{"formula": "low-density a-InGaZnO4 (ρ = 5.53 g/cm³)", "case": "Zn atom (bonded to 4 O; 3.95 Å from the defect) at an O vacancy (charge +2; the missing O was bonded to 1 Ga and 3 Zn; nearest metals Ga at 2.3 Å, Zn at 2.6 Å, Zn at 3.1 Å, Zn at 3.5 Å and Ga at 3.6 Å)", "xc": "HSE06 on r2SCAN geometries", "remark": "such values missed their lab check; a learned potential made the glass", "⁶⁷Zn NMR quadrupolar coupling parameter C_Q [MHz]": 23.2}